{"formula": "CsHgScF6", "sg": "P312", "xc": "r2SCAN shifted to the HSE06 gap", "refractive index in the long-wavelength limit": 1.47, "high-frequency relative permittivity": 2.16, "RI at 589 nm": 1.48, "birefringence in the long-wavelength limit": 0.028, "Δn at 589 nm": 0.030, "Abbe value": 58}
{"formula": "NbRhSi", "sg": "Pnma", "xc": "r2SCAN", "unscreened Drude plasma energy [eV]": 1.77, "minimum unscreened ħω_p over polarizations [eV]": 1.66, "lowest plasmon frequency [eV]": 21.96, "solar absorptivity of the opaque material [%]": 43, "light transmittance τ_v of a 10 nm layer [%]": 18, "spectral width of the hyperbolic regime [eV]": 0.00}
{"formula": "CoRhZnGa", "sg": "F-43m", "xc": "r2SCAN", "total magnetic moment per atom [μ_B/atom]": 0.00}
{"formula": "lithium tartrate", "sg": "C2", "xc": "r2SCAN+rVV10", "average QTAIM atomic volume of Li [Å³]": 3.0, "average QTAIM atomic volume of H [Å³]": 3.7, "average QTAIM atomic volume of C [Å³]": 5.5, "average QTAIM atomic volume of O [Å³]": 16.7}
{"formula": "AgGaTeSe", "sg": "I2_12_12_1", "xc": "r2SCAN+rVV10 shifted to the HSE06 gap", "refractive index in the long-wavelength limit": 2.87, "high-frequency relative permittivity": 8.22, "RI at 589 nm": 3.25, "birefringence in the long-wavelength limit": 0.021, "Δn at 589 nm": 0.090, "lowest photon energy with direct absorption coefficient α_dir ≥ 1 μm⁻¹ [eV]": 1.41}
{"formula": "C8H12Cl2CuN6", "sg": "P21/c", "xc": "r2SCAN+rVV10", "ΔH_f [eV atom⁻¹]": -0.14}
{"formula": "Ti12InSn3", "sg": "Pmmm", "case": "Sn-119 Mossbauer data", "xc": "r2SCAN", "mean isomer shift δ with respect to CaSnO3 or SnO2 [mm/s]": 1.48}
{"formula": "WMo2Ru5", "sg": "Fmm2", "xc": "r2SCAN", "W 5d orbital occupancy per atom": 4.8, "DOS-weighted average of E − E_F over occupied W 5d states [eV]": -3.01, "Mo 4d orbital occupancy per atom": 5.1, "DOS-weighted average of E − E_F over occupied Mo 4d states [eV]": -2.78, "Ru 4d orbital occupancy per atom": 7.2, "DOS-weighted average of E − E_F over occupied Ru 4d states [eV]": -2.86}
{"formula": "AgGe13Si17P", "sg": "Pm", "xc": "r2SCAN", "density of states at the Fermi level [per eV per atom]": 0.13}
{"formula": "Y6AgTe5", "sg": "C2/m", "xc": "r2SCAN+rVV10", "G-modulus [GPa]": 33.7, "modulus of elasticity in tension [GPa]": 85.1, "Poisson's ratio σ": 0.26, "density [g cm⁻³]": 6.16, "K [GPa]": 60.0, "universal anisotropy": 1.6}
{"formula": "Sr(SH)2", "sg": "P-3m1", "xc": "r2SCAN+rVV10", "m_e* in the ab plane [m0]": 0.61, "electron effective mass along [001] [m0]": 0.66}
{"formula": "VPd15Sn4", "sg": "P4/mmm", "xc": "r2SCAN", "average QTAIM atomic volume of V [Å³]": 10.3, "average QTAIM atomic volume of Pd [Å³]": 16.2, "average QTAIM atomic volume of Sn [Å³]": 15.5}